hydroxylated wurtzite ZnO(0001), with 5.6 bridging OH per nm², Ga atom (in CH3Ga; bonded to C, and to 3 O of the surface) of the adsorbed product of the step O-H* + O-GaMe2* → (O)2GaMe* + CH4 (earlier: GaMe3 binds at O-H and loses Me as CH4), coverage 0.92 per nm²; r2SCAN on r2SCAN+rVV10 geometries (remark: the slab has an unscreened polarization field; the product may have lower forms); ground-state Bader charge of Ga: 1.65 e; QTAIM charge of Ga in the presence of the core hole, including the hole's charge: 1.98 e; adsorbate Bader electron gain in the core-hole state (overstates charge transfer): 0.44
hydroxylated (-111) facet of m-HfO2 bearing 2.3 terminal and 2.3 bridging OH groups plus 2.3 adsorbed H2O per nm², surface Hf atom (bonded to 6 O, and to N of the adsorbate; 1.9 Å below the adsorbate-free surface's top heavy atom) beside the adsorbed product of the step O-H* + Sn(NMe2)4 → O-Sn(NMe2)3* + HNMe2, adsorption density 0.76 nm⁻²; r2SCAN ΔSCF on r2SCAN+rVV10 geometries (remark: its lab check passed, but had no case like this; the product may have lower forms; less sure for a transition metal in a compound); EB(Hf 4f7/2) − EB(substrate Hf 4f7/2): 0.10 eV; Hf 4f7/2 BE shift from the substrate line (initial-state part only): 0.09 eV; final-state component of the Hf 4f7/2 CLS (referenced to the substrate line): 0.01 eV
amorphous In-Ga-Zn oxide (In:Ga:Zn = 1:3:2), Zn atom (neighbours O at 1.93, 1.94, 1.97 and 2.03 Å; nearest metal Ga at 2.83 Å; 3.93 Å from the defect) at interstitial H (charge +1; as a hydroxyl; nearest metals Ga at 2.4 Å, In at 2.5 Å, In at 2.5 Å, Zn at 2.7 Å and Ga at 2.9 Å); HSE06 on r2SCAN geometries (remark: such values missed their lab check; a learned potential made the glass); C_Q(⁶⁷Zn): 16.3 MHz; quadrupole asymmetry parameter η: 0.69
aqueous cleavage of the Si-O bond of Si(OH)-O at a bridgehead of the cage Si(OSiH2O)3SiH (a cluster model of SiO2) by water (helped by H3PO4), explicit solvation by 3 further H2O, 1 mol dm⁻³ etchant, associative mechanism as an alternative to the lowest route found; r2SCAN-D4/SMD//B3LYP-D4 (remark: this method missed its lab check); maximum Gibbs energy rise from the reactants or any minimum to a later transition state at 25 °C: 79.3 kJ mol⁻¹
antipolar orthorhombic (Pbca) Hf0.5Zr0.5O2 with N on 3.12% of the anion sites and F on 3.12% of the anion sites, fully relaxed Hf16Zr16O60N2F2 supercell, one special quasi-random structure; HSE06 on r2SCAN+rVV10 geometries (remark: not checked against measurements); highest occupied level relative to that of the polar Pca2_1 phase, aligned at the anions: 0.09 eV; E_CBM − E_CBM(polar Pca21 phase), aligned at the anions: -0.12 eV
hydrogen-terminated 4H-SiC(0001) with one Si-H bond per top-layer Si atom, etch step (*C)3Si• + HCl(g) → (*C)3SiCl + H(g) (the dangling bond taking Cl from HCl), lateral cell size: 0.98 nm²; RPBE//r2SCAN+rVV10 (remark: not checked against measurements; on the hexagonally stacked one of this polytype's two terraces); pre-reaction adsorption energy (negative = favorable): 0.04 eV; net energy change from isolated reactants to isolated products: 0.22 eV; ΔE_rxn from isolated reactants to adsorbed products (before desorption): 0.23 eV; desorption energy of the gas-phase product: -0.01 eV
ordered Hf0.5Zr0.5O2 (Pc), substitutional La on the Hf site neighboring substitutional W on the Hf site, ordered alloy, lowest-energy configuration for each charge state; HSE (remark: the supercell may bias an open shell's anisotropy; not checked against measurements); lowest principal elastic dipole moment at charge 0 (positive sign: defect expands the lattice): 9.8 eV; middle principal value of the elastic dipole tensor Pij at q = 0 (positive = expands the crystal): 13.1 eV; largest principal value of the elastic dipole tensor in charge state 0 (positive for lattice expansion): 17.3 eV
hydrolytic cleavage of the silicon–germanium bond of the SiGe model compound Si(OH)3-Ge(GeH3)3 by H2O in an aqueous medium, in neat water with 3 additional explicit waters, associative route; r2SCAN-D4/SMD//B3LYP-D4 (remark: this method missed its lab check); G_rel of intermediate 3 (bond cleaved, new substituent on the central atom, 25 °C, zero at isolated reactants): 22.1 kJ mol⁻¹; Gibbs free energy of the fourth transition state (H transfer) relative to the separated reactants at 25 °C: 20.8 kJ mol⁻¹; Gibbs free energy of the product complex relative to the separated reactants at 25 °C: -77.2 kJ mol⁻¹
layered hexagonal (held flat) Al0.67Sc0.33N with C on 4.17% of the anion sites and O on 4.17% of the anion sites, fully relaxed Al32Sc16C2N44O2 supercell, one special quasi-random structure; r²SCAN (remark: not checked against measurements); lattice constant a: 3.427 Å; c: 4.334 Å
amorphous Zr2Al2O7, reaction Zr-O + NH3 → Zr-NH2 + H-O of one molecule with one Zr-O bond, at one 2.17 Å bond picked as typical, with the attacked Zr bonded to 7 O, and the leaving O to 1 Al and 2 Zr at angles of 97° and 107° to the bond; r2SCAN+rVV10 (remark: a learned potential made the glass; other bonds change too; the attacked bond doesn't fully break); ΔE_ZPE for the reaction (starting from the free gas and the empty glass): 0.13 eV
reactant complex of the gas-phase ligand exchange Sc(Me-amd)Cp2 + AlH3 → ScH(Me-amd)Cp + AlH2Cp, singlet; Me-amd: N,N'-dimethylacetamidinate; PBE0-D3(BJ)//ωB97X-D3(BJ) (remark: not checked against measurements); enthalpy relative to the separated reactants at 298 K: -158.3 kJ mol⁻¹
Ni(tmeda) adsorbed on Ni/Si-terminated NiSi(010) (axes b < a < c), tmeda: tetramethylethylenediamine; rev-vdW-DF2; shortest Ni-Si distance (adsorbate Ni, surface Si): 2.19 Å; shortest bond from adsorbate Ni to surface Ni: 2.49 Å; shortest N-Si distance (adsorbate N, surface Si): 2.18 Å; nickel–nitrogen bond length in the adsorbate: 2.08 Å; maximum C-N bond length within the adsorbate: 1.50 Å; C-C bond length of the adsorbed species: 1.53 Å
gallium zinc oxide (amorphous, 1 Ga per 5 Zn), O atom (bonded to 1 Ga and 3 Zn; 2.95 Å from the defect) at an O vacancy (charge 0; the missing O was bonded to 4 Zn; nearest metals Zn at 1.5 Å, Zn at 1.8 Å, Zn at 1.9 Å, Zn at 2.5 Å and Zn at 3.3 Å); HSE06 on r2SCAN geometries (remark: such values missed their lab check; a learned potential made the glass); oxygen-17 quadrupolar coupling C_Q: -2.98 MHz
cubic CoSi2 (Fm-3m), Nb hopping between interstitial positions; PBEsol on r2SCAN geometries (remark: not checked against measurements); 3D migration barrier: 2.59 eV; transition-state solution energy of Nb, highest saddle, vs. elemental bulk Nb: 2.76 eV
interstitial Sn in a-SiCN:H with 21 at.% H, charge +4 e, most stable site in each amorphous cell, cell-averaged; r²SCAN (remark: this method missed its lab check; the glass is a bond-switching model; charge or spin leaves the guest in some cells; the guest binds to a flaw of the glass in some cells); NN distance around Sn: 2.09 Å
wurtzite BeO with Mg on 8.33% of the cation sites, stress-free, one quasi-random Be44Mg4O48 cell, uniform polarization reversal through the layered hexagonal structure; r2SCAN+rVV10 (remark: this method missed its lab check; real films switch at far lower fields); homogeneous-switching coercive field from the path's steepest slope, forward: 46.0 MV/cm; backward-switching intrinsic Ec, from the steepest gradient of the energy–polarization path: 45.7 MV/cm
W2C (P-31m), Ta migration by the vacancy mechanism, on W's site, paired with a vacancy of W; optB86b-vdW on r2SCAN geometries (remark: not checked against measurements); impurity–vacancy binding energy (positive if attractive): 0.04 eV
non-crystalline In–Ga–Zn oxide with [In]:[Ga]:[Zn] = 1:1:2, O atom (bonded to 1 Ga and 3 Zn; to 1 Ga and 2 Zn without the defect; 2.44 Å from the defect) at an O vacancy with one H 2.4 Å away (charge -1; as H on metal; the missing O was bonded to 1 In, 1 Ga and 2 Zn; the metals nearest to the vacant site are Zn at 1.5 Å, Zn at 1.6 Å, In at 2.0 Å, Ga at 3.0 Å and Ga at 3.6 Å); HSE06 on r2SCAN geometries (remark: such values missed their lab check; a learned potential made the glass; it may ionize in a larger cell; metals trap two of the electrons, and in HSE06 such forms are almost never as stable as charge +1; includes a lasting rearrangement of the glass); oxygen-17 quadrupolar coupling C_Q: 2.79 MHz
atomic H adsorbed on Ni-terminated δ-Ni2Si(100) (axes b < a < c) precovered with 2.9 PF3 per nm², 1.05 nm² cell; rev-vdW-DF2; shortest H-Ni distance (adsorbate H, surface Ni): 1.64 Å
hydrolytic cleavage of the silicon–oxygen bond of the SiO2 model compound Si(OH)2F-OSi(OH)3 by H2O in an aqueous medium, in neat water with 6 additional explicit waters, associative route; ωB97M-V/C-PCM//B3LYP-D4 (remark: this method missed its lab check); Gibbs free energy of the product complex relative to the separated reactants at 25 °C: 16.4 kJ mol⁻¹
an extra N atom in amorphous W2C, in one cell, at the highest saddle of the easiest endless path, with nearby atoms W 2.04, W 2.05, W 2.07, W 2.32, W 2.37, W 2.56 Å away, without zero-point energy; r²SCAN (remark: not checked against measurements; for H in metallic glasses such barriers are mostly above the measured ones; a learned potential made the glass); activation energy of permeability (per atom, from N2 gas): 1.65 eV
gallium zinc oxide (amorphous, 2 Ga per 1 Zn), O atom (bonded to 3 Ga; 3.99 Å from the defect) at an O vacancy (charge 0; the missing O was bonded to 3 Ga; nearest metals Ga at 1.3 Å, Ga at 1.8 Å, Ga at 2.9 Å, Zn at 3.4 Å and Ga at 3.5 Å); r²SCAN (remark: such values missed their lab check; a learned potential made the glass; includes a lasting rearrangement of the glass); oxygen-17 quadrupolar coupling C_Q: 5.96 MHz; quadrupole asymmetry parameter η: 0.43
orthorhombic RhSi (Pnma), substitutional Cu on the Rh site, element-rich limits at μi = μi(pure element) or where a vacancy formation energy reaches zero, other compounds neglected; PBEsol on r2SCAN geometries (remark: not checked against measurements); Cu impurity formation energy in the Rh-rich limit, referenced to bulk Cu: 1.64 eV; Cu impurity formation energy in the Si-rich limit, referenced to bulk Cu: -0.13 eV
GaAs, Ni hopping between interstitial positions, path: the lowest for long-range travel, charge 0; GGA-PBEsol (remark: the same calculation in r2SCAN missed its lab check); migration volume ΔVm = ∂Em/∂P: -2.4 Å3; lowest slope of migration energy vs. tensile biaxial strain in the (001) plane among hop orientations: 11 meV/%; highest slope of migration energy vs. tensile biaxial strain in the (001) plane among hop orientations: 13 meV/%; lowest (signed) strain coefficient of the migration energy among orientations, under uniaxial tension along [110]: -7 meV/%; maximum strain derivative of the migration barrier over orientations, uniaxial stress along [110] (tensile strain positive): 19 meV/%